(11-20) hexagonal LiTaO2 surface [#194], 5.8 Å film | DFT-LDA | ionization energy 3.0 eV